DFT results

MgCd2Zn2Te5 (R3m) by r²SCAN (remark: without LO-TO splitting) → highest Γ-point phonon frequency 275 1/cm
Rb2Sn2PSb (P3m1) by MACE-MPA-0 (machine-learned potential) (remark: without LO-TO splitting) → highest Γ-point phonon frequency 240 1/cm